Calculated properties

Formula, Symmetry, System, measured, Theory, Remark, Surface energy [J/m²]
NdNi2Sn2, P4/nmm, "(101) surface, no spin", -, r2SCAN meta-GGA, -, 1.27
monoclinic ZrO2, P21/c, (11-1) surface, "ZrO2 (monoclinic, P21/c): mean surface energy = 1.9 J/m² (surface enthalpy, derived from calorimetric data)", r2SCAN meta-GGA, -, 1.16
(100)-oriented HfZr₄TiSi₄ surface, #83, -, -, r2SCAN meta-GGA, -, 2.19
Mg3Pd3Au2, Pmmm, (111) surface, -, r2SCAN meta-GGA, -, 1.32
Ta2VB4, Immm, (110) surface, -, GGA-PBEsol, -, 3.27
(101)-oriented gamma-Nb₄N₃ surface, -, -, -, DFT-LDA, -, 2.90
(100)-oriented Zr₆ZnGa surface, #200, -, -, r2SCAN meta-GGA, -, 1.82
(1̄11)-oriented Bi₁₆HfO₁₉(SO₃)₇ surface, #1, -, -, r2SCAN meta-GGA, -, 0.41
(010)-oriented Y₂GaP surface, #63, -, -, r2SCAN meta-GGA, -, 0.87
(110)-oriented ThMg₁₆Al₁₂ surface, #217, -, -, r2SCAN meta-GGA, -, 0.73
(101̄2)-oriented TiP-type HfAs surface, #194, -, -, r2SCAN meta-GGA, -, 1.41
La2Cu2Ag, P4/mbm, (211) surface, -, r2SCAN meta-GGA, -, 0.90
(111)-oriented higher manganese silicide Mn₄Si₇ surface, -, no spin, -, GGA-PBEsol, may be polar, 2.67
(001)-oriented Ta₂Ir₃B₅ surface, #12, -, -, r2SCAN meta-GGA, -, 0.85
Sr16MoSi7O32, P1, (10-1) surface, -, GGA-PBEsol, perhaps lowered by a distortion, 0.81
AgMgGaSe3, C2221, (011) surface, -, r2SCAN+rVV10, -, 0.53